First-principles data

GaBiSe in R-3m, no. 166 by r²SCAN+rVV10 -> cell volume per atom 25.6 Å3/atom
PuRu2 in P6_3/mmc, no. 194 by MACE-MPA-0 (machine-learned potential) (remark: without LO-TO splitting) -> highest-frequency Γ mode without LO–TO splitting 238 cm⁻¹
CuBeSe2 in I-42d, no. 122, -1% uniaxial strain parallel to [110] by r2SCAN meta-GGA -> unit-cell edge length a 5.335 Å, lattice constant c 10.49 Å, ρ_calc 5.129 g cm⁻³, average nearest-neighbour interatomic distance 2.264 Å, minimum first-shell distance around Cu 2.368 Å, maximum first-shell bond length around copper 2.369 Å
ordered Hf0.5Zr0.5O2 in I4_1/a, no. 88, biaxially strained by -0.5% in the (001) plane by DFT (PBEsol) -> relative change in the (001) interplanar spacing 0.219 %
LiNbO2 in P63/mmc, -1.5% uniaxial strain along [1-100] by mTASK -> calculated energy band gap 1.99 eV
ordered Mg0.5Hg0.5Te in Pmn2_1, no. 31 by SevenNet-0 (machine-learned potential) -> cell volume per atom 35.7 Å3/atom
Fe2Ni3Cu in P4/mmm by r2SCAN meta-GGA (remark: doubtful: it includes the strain energy of another functional's geometry) -> heat of formation -0.04 eV per atom
SrPd3Au2 in P6/mmm, no. 191 by PET-OMat-S (machine-learned potential) (remark: without LO-TO splitting) -> highest-frequency Γ mode without LO–TO splitting 213 cm⁻¹
D019 MoCo3 in P63/mmc, -2% uniaxial strain along [1-100] by DFT-LDA -> average DOS within approximately ±0.2 eV of the Fermi level 1.043 states/eV per atom, spin polarisation in the vicinity of the Fermi level 0.78 %, maximum atom-resolved spin moment 0.102 Bohr magnetons
TaPt3 in Pm-3m, +2% biaxial strain in the (110) plane by DFT (PBEsol) -> average DOS within approximately ±0.2 eV of the Fermi level 1.217 states/eV per atom, ⟨vF⟩ 2.539 10⁵ m/s, strain energy 14.39 meV atom⁻¹, mean in-plane stress σ∥ (positive = tensile) 7.768 GPa
Rb3ReO4 in Imm2, no. 44 by AM05 (remark: doubtful: it includes the strain energy of another functional's geometry) -> heat of formation -1.56 eV per atom
C3H9ClGe in P2_1/m, no. 11, under 4 GPa pressure by PET-OMAD-S+D3(BJ) (machine-learned potential) -> cell volume per atom 8.4 Å3/atom
YScSe in P4/nmm, no. 129, biaxially strained by -0.8% in the (001) plane by r2SCAN meta-GGA -> cell volume per atom 21.7 Å3/atom
InB3N2P2 in Pmm2, no. 25 by r²SCAN+rVV10 -> heat of formation -0.04 eV per atom
PtSbSe in P213 by PET-OMAD-S (machine-learned potential) -> cell volume per atom 21.2 Å3/atom
GaAl2C in P6_3/mmc, no. 194 by rMS-RPBEl -> heat of formation -0.06 eV per atom
HfTaSe4 in P-3m1 by r²SCAN+rVV10 -> cell volume per atom 23.6 Å3/atom
Cd3Zn2S2Te3 in Imm2, no. 44 by Stillinger-Weber (force field) -> lowest zone-center optical phonon frequency (negative if imaginary) 36.44 cm⁻¹
CH7F5N6O2S in P-1, no. 2 by rVV10 (remark: doubtful) -> directionally averaged hole effective mass (harmonic mean) 7.604 m_0
SnReF6 in R-3 by DFT (PBEsol) -> cell volume per atom 16.9 Å3/atom
HgCl2 in R-3m, on the lattice of CdCl2 by HSE06 hybrid DFT -> calculated energy band gap 3.25 eV; vs lab value: unstrained HgCl2 (Pnma): band gap = 4.4 eV
niobium monocarbide (NbC) in P-6m2, no. 187 by HSE06 hybrid DFT -> heat of formation -0.22 eV per atom; vs lab value: NbC (Fm-3m): formation enthalpy = -33.2 kcal/mol (298 K)
Li3ClI2 in Imm2 by PBEsol+D3(BJ) -> cell volume per atom 26.6 Å3/atom
K2MnI6 in Fm-3m, no. 225 by SevenNet-l3i5 (machine-learned potential) -> heat of formation -0.94 eV per atom